DFT results

optB88-vdW run on BaHOI (P6_3mc) (remark: without LO-TO splitting) finished: maximum zone-center phonon frequency (no LO-TO splitting) = 3455 cm-1
PET-OMAD-S (machine-learned potential) run on ZrAuAl (F-43m) (remark: without LO-TO splitting) finished: maximum zone-center phonon frequency (no LO-TO splitting) = 262 cm-1
HISS run on LaAuN (P4/nmm) (remark: without LO-TO splitting) finished: maximum zone-center phonon frequency (no LO-TO splitting) = 463 cm-1
PBEsol run on TaNbP2 (Pmm2), -1.5% biaxial strain in the (010) plane (remark: without LO-TO splitting) finished: maximum zone-center phonon frequency (no LO-TO splitting) = 411 cm-1